r2SCAN gives LuInTe3 [Cmc21] a calculated band gap of 1.05 eV.
PBEsol predicts that Nb5Mn [P4/mmm] has a volume of 16.2 Å³/atom.
rSCAN gives ordered ScTe0.5Se0.5 [P4/mmm] an energy of formation of -1.47 eV/atom.
SOGGA11 predicts that TaFe4Hg [F-43m] (on the lattice of TaFe4Zn) has a density of states within about 0.2 eV of the Fermi level of 0.830 states/eV per atom, a spin polarisation near the Fermi level of -5.94 % and a largest spin moment on one atom of 1.589 μB.